{"formula": "AlN(10-10), with one F on each top Al and one H on each top N", "case": "Cl atom (bonded to Al of the surface; accepting an H bond from N) of reacted SiH2Cl2 (split into ClFH2Si (with F from the slab, with no bond to the surface) and Cl (on Al)), areal coverage of 1.08 per square nanometer", "xc": "r2SCAN+rVV10", "remark": "other products may be lower", "Cl–Al bond length to the surface [angstrom]": 2.12, "H···acceptor distance of the hydrogen bond accepted from N [angstrom]": 2.53, "z − z(top heavy atom of the adsorbate-free surface) [angstrom]": 0.5}
{"formula": "clean surface of Al2O3 in the amorphous phase", "case": "Cl atom (bonded to Al of the surface) of reacted SiH2Cl2 (split into ClH2Si (on O) and Cl (on Al)), areal coverage of 0.90 per square nanometer", "xc": "r2SCAN+rVV10", "remark": "one small patch, and a learned potential made the glass; other products may be lower", "Cl–Al bond length to the surface [angstrom]": 2.12, "z − z(top heavy atom of the adsorbate-free surface) [angstrom]": 1.8}